Computed values

- elemental tin in #141, white-tin-type structure, in shear on (010) along [001], other stresses relaxed: r²SCAN min. phonon freq. (7% shear strain, small-supercell q-points, excl. Γ acoustic modes, imaginary if < 0) 0.97 THz
- nickel monogermanide in #62, MnP-type structure, axes b < a < c, in tension along [010], other stresses relaxed: r²SCAN lowest vibrational frequency of a small supercell strained 11.2% in tension (rigid translations removed, imaginary shown as negative) 1.95 THz
- cobalt metal in #194, under a constant hydrostatic tension of 2 GPa, in tension along [0001], other stresses relaxed, stress and strain counted from the hydrostatic state: PBEsol lowest vibrational frequency of a small supercell strained 7.5% in tension (rigid translations removed, imaginary shown as negative) 2.37 THz, lowest vibrational frequency of a small supercell strained 10% in tension (rigid translations removed, imaginary shown as negative) 0.49 THz
- Mo<sub>3</sub>Al in #223, Cr3Si-type structure, in tension along [100], other stresses relaxed: r²SCAN lowest vibrational frequency of a small supercell strained 12.5% in tension (rigid translations removed, imaginary shown as negative) 2.68 THz, lowest vibrational frequency of a small supercell strained 17.5% in tension (rigid translations removed, imaginary shown as negative) 1.23 THz